r2SCAN+rVV10 with HSE06 band edges gives CaCrO4 (101) deposited on MgO (100) a hole barrier from CaCrO4 into MgO of -1.48 eV and an electron barrier from MgO into CaCrO4 of -4.61 eV.
r2SCAN+rVV10 with HSE06 band edges predicts that SrF2 (111) deposited on Sc2O2S (0001) has a hole barrier from SrF2 into Sc2O2S of -4.40 eV and an electron barrier from Sc2O2S into SrF2 of 1.43 eV.
r2SCAN with HSE06 band edges gives LaPd3 on AlP(110) (remark: this method failed its lab check) an electron injection barrier of 0.76 eV and a hole injection barrier of 1.50 eV.
r2SCAN+rVV10 gives TiW (110) [bcc (110)] on top of SiGe (110) (remark: this method failed a lab check: work of separation) a work of separation of 3.45 J/m^2.